Within DFT-r2SCAN, Li₂TlAsBr₆ [R3̄] is found to have a computed E_g of 2.67 eV.